| Formula | Case | Method | Remark | Result |
|---|---|---|---|---|
| surface reaction (CH3)3CNH2(ads) + O(ads) → CH3C(CH2)(CH3)NH2(ads) + OH(ads) on Ru(0001) bearing 9.8 preadsorbed O per nm² | cell cross-section 1.02 nm^2 | harmonic transition-state theory on RPBE//rev-vdW-DF2 | may be too fast, as any rise to the separated fragments isn't counted | log10(k_f/s⁻¹) at 200 °C, per site at unit coverages -8.8; log10(k_f/s⁻¹) at 300 °C, per site at unit coverages -5.2; log10(k_f/s⁻¹) at 400 °C, per site at unit coverages -2.6 |
| HF* dissociation to F* and H* on the Rh(100) surface | - | harmonic transition-state theory on optB88-vdW//rev-vdW-DF2 | the same calculation in rev-vdW-DF2 missed its lab check on barriers | log10 k_f(200 °C) in s⁻¹ 8.6; log10 k_f(300 °C) in s⁻¹ 9.1; log10 k_f(400 °C) in s⁻¹ 9.5; log10 of the backward rate constant in site⁻¹ s⁻¹ at 300 °C and unit coverages 6.1; base-10 logarithm of the reactive sticking coefficient at 300 °C -2.4 |
| reaction Ir(EtCp)(chd)* → Ir(EtCp)* + chd* on Ir(111) precovered with 5.0 O per nm² | 1.61 nm² cell, chd: 1,3-cyclohexadiene | harmonic transition-state theory on rev-vdW-DF2 | this method missed its lab check on clean surfaces' barriers; an adsorbed state may be short-lived; the path may rise further; only an estimate, as no saddle converged; may be too fast, as any rise to the separated fragments isn't counted | log10 k_f(200 °C) in s⁻¹ 11.5; log10 k_f(300 °C) in s⁻¹ 11.5; log10 k_f(400 °C) in s⁻¹ 11.5 |
| conversion of adsorbed 1,3-cyclohexadiene into cyclo[CH2CHCHCHCHCH]* and H* on Mo(110) precovered with 2.7 CH2CHCH2/nm² | 1.12 nm² cell, chd: 1,3-cyclohexadiene | harmonic transition-state theory on rev-vdW-DF2 | this method missed its lab check on clean surfaces' barriers; the layer rearranges into a higher form than its reference, and a lower one may exist; may be too fast, as any rise to the separated fragments isn't counted | log10 k_f(200 °C) in s⁻¹ 12.5; log10 k_f(300 °C) in s⁻¹ 12.6; log10 k_f(400 °C) in s⁻¹ 12.7 |